Simulation summary

calcium molybdenum iron silicide (Ca2MoFeSi2) (P-4m2), pressurized to 6 GPa by DFT-PBE → total magnetic moment per atom 0.39 μB per atom
barium zirconium titanium oxide (Ba3ZrTi2O9) (Pmm2) by DFT-HSE06 → calculated VBM–CBM gap 3.60 eV
CdZn5O6 (P3m1), +1% biaxial strain in the (0001) plane by MACE-MPA-0 (machine-learned potential) → volume per atom 13.2 A^3/atom
rutile-type ZrO2 (P42/mnm) by LAK (remark: doubtful: it includes the strain energy of another functional's geometry) → formation energy from the elements -3.77 eV per atom [observed: ZrO2 (monoclinic, P21/c): formation enthalpy -259 kcal/mol (298 K)]
Se (P3121), uniaxial [0001] strain of +2%, laterally clamped by optB88-vdW → lowest optical phonon frequency at Γ (imaginary shown as negative) 113.2 cm⁻¹
calcium gallium arsenide (CaGa2As2) (R-3m) by PET-MAD-S 1.6 (machine-learned potential) → formation energy from the elements -0.77 eV per atom
indium aluminum antimonide (InAlSb2) (P-4m2), (001) plane strained biaxially by -2.25% by DFT-PBE → lowest optical phonon frequency at Γ (imaginary shown as negative) 58.11 cm⁻¹
Sn2GeSi (R3m), at 0.5 GPa by DFT-r2SCAN → volume per atom 27.8 A^3/atom
NbSiO4 (P2) by DFT-PBEsol (remark: doubtful) → D(E) averaged from about 0.4 eV below to about 0.4 eV above E_F 0.356 states/eV per atom
Pb2HfSnO6 (Fm-3m) by revPBE → volume per atom 14.6 A^3/atom
zirconium platinum sulfide (ZrPtS4), two-dimensional (2D) nanosheet, +2% in-plane uniaxial strain perpendicular to the shortest lattice vector, other dimensions fixed by HSE06@PBE → EA 4.94 eV
WTeO3Se3 (Cmm2), pressurized to 1 GPa by DFT (LDA) → longest W–neighbour distance in the first coordination sphere 1.829 Å, ΔV/V -3.106 %